Simulation summary

[PBEsol] monoclinic aluminum niobate (space group #12), +2% biaxial strain in the (001) plane, other dimensions held: ε_s = 15; vs observed: unstrained AlNbO4 (C2/m): static permittivity = 12 (ceramic, at microwave frequency)
[r2SCAN50] cubic LiScRhSb (space group #216): calculated minimum direct energy gap = 2.938 eV
[r2SCAN] Sr4ZnAl (space group P4/mmm), on the lattice of Ca4ZnAl: direction-averaged Drude plasma frequency = 3.262 eV, bare in-plane plasma frequency ω_p,ab = 3.502 eV, Drude plasma energy ħω_p along the c axis = 2.719 eV, ρ × λ (directional average) = 22.26 10⁻¹⁶ Ω m², ab-plane ρ × λ = 19.05 10⁻¹⁶ Ω m², c-axis resistivity–mean free path product = 33.58 10⁻¹⁶ Ω m²
[r2SCAN] orthorhombic W₂IrPt (space group #47): theoretical density = 20.79 g/cc, average nearest-neighbor distance = 2.693 angstrom, a = 2.735 angstrom, b-axis length = 4.024 angstrom, c-axis lattice parameter = 5.479 angstrom, shortest distance between tungsten and a neighbouring atom = 2.651 angstrom
[MACE-MPA-0 (machine-learned potential)] Sr6Ag3AlSn2 (space group C2): S-wave velocity of the polycrystalline material = 1.552 km/s, Debye temperature from elastic constants = 159.5 K
[HSE03] rhombohedral PtAl₄Si (space group #166) (remark: doubtful: the k-mesh, or the interpolation on it, may be too coarse): N(E) within ~0.2 eV of E_F = 0.246 states/eV per atom
[PBE0] SnSi3 (space group P-4m2), at 2 GPa: calculated band-gap energy = 1.4 eV
[QSGW] HgInPS (space group R3m): calculated band-gap energy = 1.1 eV